DFT results

Compound  Case  Functional  ⟨r(Fe–N_ring)⟩ [Å]  Mean Fe–O(aqua) distance [Å]  Hydrogen-bond number N_HB (donor: solute, acceptor: outer waters)  n_HB accepted from outer-shell waters
aqueous species Fe(C2H3N3)(H2O)5³⁺  octahedral, sextet, ligand bound by 1 ring N, protonated at ring N; ligand, in any protonation state: 1,2,3-triazole  B3LYP-D4/C-PCM with 12 explicit outer waters  2.137  2.034  11  1